First-principles data

[HSE06@PBE] zincblende zinc(II) sulfide, (001) biaxial strain, ε = +1%: computed band gap = 3.30 eV; vs measured: unstrained ZnS (β, F-43m): band gap = 3.6 eV (0 K)